amorphous In-Ga-Zn-O (In:Ga:Zn = 4:1:1), Ga atom (with a share of the trapped electrons; neighbours O at 1.88, 1.88 and 1.90 Å; nearest metal In at 2.68 Å; 1.61 Å from the defect) at an O vacancy holding one H (charge -1; as H on metal; the missing O was bonded to 1 In and 2 Ga; nearest metals Ga at 1.6 Å, In at 1.7 Å, Ga at 2.1 Å, In at 3.5 Å and In at 3.6 Å)
functional: LAK ΔSCF on r2SCAN geometries
remark: not checked against measurements; a learned potential made the glass; it may ionize in a larger cell; metals trap two of the electrons, and in HSE06 such forms are almost never as stable as charge +1; without the cell's charged background, about 0.2 eV higher per unit of positive charge
Ga 2p core-level binding energy shift relative to the Ga average in the defect-free film: -0.66 eV

amorphous In-Ga-Zn-O (In:Ga:Zn = 1:3:2), Ga atom (neighbours O at 1.85, 1.87 and 1.87 Å; H at 1.61 Å; nearest metal Zn at 2.87 Å; 1.61 Å from the defect) at an O vacancy holding one H (charge +1; as H on metal; the missing O was bonded to 2 Ga and 2 Zn; nearest metals Zn at 1.7 Å, Ga at 1.9 Å, Ga at 2.3 Å, Zn at 2.4 Å and Ga at 3.4 Å)
functional: HSE06 ΔSCF on r2SCAN geometries
remark: not checked against measurements; a learned potential made the glass; without the cell's charged background, about 0.2 eV higher per unit of positive charge
Ga 2p core-level binding energy shift relative to the Ga average in the defect-free film: 0.24 eV